Computed values

formula  space group  case  method  remark  result
alpha-Al2O3  -  Ga–La complex (GaAl–LaAl), ground-state configuration in each charge state  HSE  the supercell may bias an open shell's anisotropy; not checked against measurements  algebraically smallest eigenvalue of Pij, the elastic dipole tensor, in the +1 charge state with EF at the valence-band edge (positive if the crystal expands) 31.3 eV; second-largest principal value of the elastic dipole tensor Pij at q = +1 with the Fermi level at the valence band edge (positive sign for expansion) 33.1 eV; largest eigenvalue of the defect force-dipole tensor at charge +1, with the Fermi level at the valence band edge (positive when the defect expands the lattice) 39.3 eV
a regular Si-Si bond near the interface of SiO2 on relaxed Si0.5Ge0.5(001)  -  0.7 Å into the Si0.5Ge0.5 from interface 2, total charge 0, reaction: Si-Si + H2O → Si-OH + H-Si  r2SCAN+rVV10  one path at one site in one model; not checked against measurements  relative energy of the initial state (zero: separated neutral site and H2O gas molecule) -0.15 eV; transition-state energy relative to the isolated neutral site and gas-phase H2O 1.60 eV; relative energy of the final state (zero: separated neutral site and H2O gas molecule) 0.06 eV
shorted capacitor of wurtzite Al0.67Sc0.33N (0001) on Mo(110) and under Ru(0001)  -  8 cation planes thick, ordered alloy with zigzag chains of the rarer cation, bcc Mo and hcp Ru strained to fit the film, abrupt single-domain model, polarized away from the top interface, at the interface that the polarization points away from  r2SCAN+rVV10  not checked against measurements  surface density of contacts between the film's N and the electrode's Ru 14.5 per nm²; shortest N(film)–Ru(electrode) distance 2.07 Å; mean separation of film N and electrode Ru atoms in contact across the interface 2.22 Å; surface density of contacts between the film's Sc and the electrode's Ru 14.5 per nm²; shortest Sc(film)–Ru(electrode) distance 2.67 Å; mean separation of film Sc and electrode Ru atoms in contact across the interface 3.20 Å
HfF4(-111) facet  -  reaction Hf* + 4 F* + 4 Hacac(g) → Hf vacancy + Hf(acac)4(g) + 4 HF(g) at a top Hf atom (originally bonded to 6 F), lateral cell area of 1.78 nm²  ωB97M-V//r2SCAN+rVV10  r2SCAN+rVV10 missed its lab check on which materials etch  net reaction energy per atom removed 2.51 eV
In-Ga-Zn oxide (amorphous, 1:4:1 metal atomic ratio)  -  O atom (bonded to 1 In and 2 Ga at 1.83 to 2.25 Å), pristine, quenched model 4  LAK on r2SCAN geometries  such values missed their lab check; a learned potential made the glass  ¹⁷O quadrupolar coupling constant C_Q 3.83 MHz
*SiIOH → *OH + *SiI on the Si-terminated (110) facet of Mo5Si3  -  -  r2SCAN+rVV10//rev-vdW-DF2  the same calculation in rev-vdW-DF2 missed its lab check; the barrier may be too low, as DFT didn't follow the whole path  barrier height from the adsorbed reactant to the transition state 0.89 eV
monoclinic (P21/c) HfO2 with Tb on 18.8% of the cation sites and compensating vacancies on 4.69% of the O sites  -  stress-free, one quasi-random Hf26Tb6O61 cell  GGA-PBEsol  not checked against measurements  short lattice constant of the pseudocubic cell 5.180 Å; intermediate edge length of the pseudocubic cell 5.205 Å; length of the longest pseudocubic cell edge 5.318 Å
HNMe2 adsorbed on fluorinated hexagonal La2O3(0001), with 15.0 F per nm²  -  associative (non-dissociative) adsorption at 0.83 nm⁻²  RPBE-D3//r2SCAN+rVV10  not checked against measurements; one of several forms of this termination; the surface is metastable, as it has a lower form  adsorption energy E_ads (negative = exothermic) -1.01 eV
gaseous SnF4(NMe3)  -  name: tetrafluoro(trimethylamine)tin  G0W0@ωB97X-D3(BJ)//ωB97X-D3(BJ)  -  binding energy of occupied level 1 counted down from the HOMO, degenerate levels counted once 12.0 eV
reaction of MoH3Cl2 with H2 to form MoH4Cl and HCl in the gas phase  -  -  r2SCAN-D4//ωB97X-D3(BJ)  the same calculation in ωB97M-V missed its lab check on transition metals' reaction enthalpies  enthalpy change from reactants to products at 298 K 151.1 kJ/mol
RhAl  Pm-3m  Sc migration by the vacancy mechanism, on Al's site, paired with a vacancy of Al  optB86b-vdW on r2SCAN geometries  not checked against measurements  solute–vacancy binding enthalpy at 0 K (positive when the pair is bound) 0.03 eV
GaN(10-10) fully covered with Ga-NH2 and N-H groups (one NH2 per top Ga, one H per top N)  -  C atom (in C2H3O2, which has no bond to the surface; bonded to 2 O and C) of reacted acetic acid (split into C2H3O2 (with no bond to the surface) and H (on N)), adsorbate coverage of 1.01 per nm²  r2SCAN ΔSCF on r2SCAN+rVV10 geometries  its lab check passed, but had no case like this; other products may be lower  C 1s BE (vs. E_vac of the adsorbate-free surface, one-point calibration to experiment) 292.06 eV
stepped V(110) surface with a single Hf adatom at a close-packed step  -  -  transition-state theory on RPBE with PBEsol's prefactor  the same calculation in r2SCAN+rVV10 missed its lab check on barriers; the program warned about an electronic state  k_hop,down per path (T = 25 °C) 4.7e-12 s⁻¹; k_hop,down per path (T = 100 °C) 2.4e-07 s⁻¹; k_hop,down per path (T = 250 °C) 0.054 s⁻¹; k_hop,down per path (T = 400 °C) 51 s⁻¹
gaseous TaHF3  -  name: trifluorohydridotantalum  G0W0@ωB97X-D3(BJ)//ωB97X-D3(BJ)  not checked against measurements  binding energy of occupied level 1 counted down from the HOMO, degenerate levels counted once 8.3 eV; binding energy of occupied level 2 counted down from the HOMO, degenerate levels counted once 12.3 eV; binding energy of occupied level 3 counted down from the HOMO, degenerate levels counted once 12.5 eV; binding energy of occupied level 4 counted down from the HOMO, degenerate levels counted once 15.4 eV; binding energy of occupied level 5 counted down from the HOMO, degenerate levels counted once 15.7 eV; binding energy of occupied level 6 counted down from the HOMO, degenerate levels counted once 16.3 eV
borophosphosilicate glass with three B and two P to 14 Si (modelled as Si28B6P4O75)  -  reaction B-O + CH3OH → B-OCH3 + H-O of one molecule with one B-O bond, at one 1.35 Å bond picked for a low product, with the attacked B bonded to 3 O, and the leaving O to 1 B and 1 Si at an angle of 155° to the bond  r2SCAN+rVV10  this method missed its lab check on reaction energies; the glass is a bond-switching model; other bonds change too  product-state energy with the free molecule plus empty glass as the zero of energy (negative = more stable) -0.95 eV
the reaction Al(C2H5)2Cl* → Al(C2H5)2* + Cl* on Al/Ru-terminated RuAl(110)  -  -  r2SCAN+rVV10//rev-vdW-DF2  the same calculation in rev-vdW-DF2 missed its lab check; the slab's lower magnetic state isn't used  barrier height from the adsorbed reactant to the transition state 0.34 eV; transition-state energy referenced to the vapor-phase reactant -2.38 eV